{"formula": "NiB4O7", "sg": "Ama2, #40", "xc": "Boltzmann equation in r2SCAN+U", "remark": "without scattering by spins", "ratio of the best direction's lattice thermal conductivity to the worst's at 300 K by the Boltzmann equation in r2SCAN+U": 1.40, "lattice thermal conductivity in its worst direction at 300 K by the Boltzmann equation in r2SCAN+U [W/(m K)]": 17.34, "mean lattice thermal conductivity in r2SCAN+U at 300 K [W/(m K)]": 21.1}
{"formula": "delta-Ni3Ta", "case": "spin-orbit: if heavy", "xc": "Eliashberg theory (on r2SCAN's linear response, with PBEsol's spin-orbit correction)", "superconducting temperature by isotropic Eliashberg theory in r2SCAN, with any correction for spin-orbit coupling [K]": 0.0, "superconducting temperature by anisotropic Eliashberg theory in r2SCAN, with any correction for spin-orbit coupling [K]": 0.0, "electron-phonon coupling λ in r2SCAN, with any correction for spin-orbit coupling": 0.24, "logarithmic mean energy of the phonons that couple in r2SCAN, with any correction for spin-orbit coupling [meV]": 19.2, "Sommerfeld coefficient γ in r2SCAN, with any correction for spin-orbit coupling [mJ/(mol K²)]": 6.46, "product of λ and the phonons' mean square energy [meV²]": 115}
{"formula": "layered perovskite lanthanum dititanate", "sg": "P2_1, #4", "lab value": "density 5.78 g/cm³ (monoclinic layered perovskite, theoretical density from unit cell)", "xc": "r2SCAN+U", "density [g/cm³]": 5.75, "energy above competing phases [meV/atom]": -26}
{"formula": "HgGeS", "sg": "P2_1/m, #11", "xc": "G₀W₀@r2SCAN, with spin-orbit coupling where it matters, at 300 K", "density-of-states mass of the electrons by G0W0 [mₑ]": 0.39}
{"formula": "(110) Te3Se3 surface", "sg": "Cm, #8", "xc": "r2SCAN+rVV10", "remark": "perhaps lowered by a distortion", "surface energy [J/m²]": 0.02}
{"formula": "HfMgN2", "sg": "I4_1/amd, #141", "xc": "DFT-HSE06", "theoretical least direct gap [eV]": 1.78, "theoretical band gap with spin-orbit coupling [eV]": 1.72}
{"formula": "AlCdMgBiTe2", "sg": "R3m, #160", "xc": "G0W0 with spin-orbit coupling", "theoretical band gap [eV]": 0.62}
{"formula": "Ca3N2 (calcium nitride)", "sg": "Pbca, #61", "case": "(100) surface", "xc": "DFT-r2SCAN", "surface energy [J/m²]": 1.05}
{"formula": "Ga2CoV", "sg": "Pnma, #62", "xc": "DFT-r2SCAN", "largest atomic moment [μB]": 1.80, "magnetisation [T]": 0.00, "size of the spin polarisation at Fermi level [%]": 0.00, "lead of parallel spins over the best other order [meV per magnetic atom]": -52}
{"formula": "WYBaKO6", "sg": "P4/nmm, #129", "xc": "DFT-r2SCAN", "density [g/cm³]": 6.23, "cohesive energy [eV/atom]": 6.21}
{"formula": "(001) Mo3Hf5O surface", "sg": "P4/mmm, #123", "xc": "DFT-PBEsol", "surface energy [J/m²]": 1.49}
{"formula": "(103) PdMgAs surface", "sg": "I4/mmm, #139", "xc": "DFT-r2SCAN", "surface energy [J/m²]": 0.26}
{"formula": "arsenopyrite-type FeAsSe", "lab value": "band gap 0.6 eV (arsenopyrite type, ceramic, thermal gap, from data at 600-900 K, resistivity versus temperature)", "xc": "DFT-HSE06", "theoretical band gap [eV]": 1.73}
{"formula": "MgHBr", "sg": "C2/m, #12", "xc": "r2SCAN+rVV10", "density [g/cm³]": 3.15, "cohesive energy [eV/atom]": 2.79}
{"formula": "La3Sc2Al3O12", "sg": "Ia-3d", "xc": "DFT-HSE06", "magnetic moment [μB per atom]": 0.00}
{"formula": "PtTi3N", "sg": "Pm-3m, #221", "xc": "DFT-r2SCAN", "bulk modulus [GPa]": 217}